According to HSE06, IrAg (space group Pm-3m) (remark: doubtful: the cell is unstable against strain in DFT) has an elastic modulus C11 of 148.6 GPa, an elastic modulus C12 of 230.3 GPa and an elastic modulus C44 of 81.28 GPa.

At the r2SCAN level, BaLaPt (space group P4/nmm) (constrained to the BaCaPt lattice) shows an elastic modulus C11 of 53.41 GPa, an elastic modulus C12 of 36.70 GPa, an elastic modulus C13 of 39.45 GPa, an elastic modulus C33 of 58.85 GPa and an elastic modulus C44 of -62.56 GPa.

At the PBEsol level, InBN2 (space group P3m1) (remark: doubtful: the cell is unstable against strain in DFT) shows an elastic modulus C11 of 30.35 GPa, an elastic modulus C12 of 330.5 GPa, an elastic modulus C13 of 110.0 GPa, an elastic modulus C33 of 562.9 GPa and an elastic modulus C44 of 48.71 GPa.

At the SevenNet-0 (machine-learned potential) level, Cs2FeH4 (space group I4/mmm) shows an elastic modulus C11 of 11.36 GPa, an elastic modulus C12 of 4.31 GPa, an elastic modulus C13 of 6.13 GPa, an elastic modulus C33 of 16.76 GPa and an elastic modulus C44 of -6.40 GPa.

At the HSE06 level, PuS (space group Pm-3m) (remark: doubtful) shows an elastic modulus C11 of 61.89 GPa, an elastic modulus C12 of 103.0 GPa and an elastic modulus C44 of 31.98 GPa.

According to EAM (force field), CuCo2Al3 (space group I4/mmm) has an elastic modulus C11 of 174.9 GPa, an elastic modulus C12 of 42.57 GPa, an elastic modulus C13 of 99.64 GPa, an elastic modulus C33 of 88.53 GPa and an elastic modulus C44 of 64.98 GPa.

At the PET-MAD-S 1.6 (machine-learned potential) level, Cd3BeSSe3 (space group P3m1) shows an elastic modulus C11 of 41.79 GPa, an elastic modulus C12 of 66.55 GPa, an elastic modulus C13 of 39.86 GPa, an elastic modulus C33 of 116.7 GPa and an elastic modulus C44 of 14.15 GPa.

According to PBEsol, U2RhTl8 (space group P4/mmm) (remark: doubtful: the cell is unstable against strain in DFT) has an elastic modulus C11 of 101.9 GPa, an elastic modulus C12 of 18.86 GPa, an elastic modulus C13 of 51.78 GPa, an elastic modulus C33 of 84.40 GPa and an elastic modulus C44 of -47.51 GPa.